Simulation summary

Crystal & Space group & Theory & Energy above the convex hull [meV/atom] & Cohesive energy E$_{c}$ [eV/atom] & Mass per unit volume [g/cm³] & ΔH$_{f}$ (incl. SOC) [eV/atom] \\
\hline
orthorhombic LiZn$_{2}$ReN$_{4}$ & Pmn2$_{1}$, No. 31 & r²SCAN & 0.0 & 4.29 & 6.54 & -0.381 \\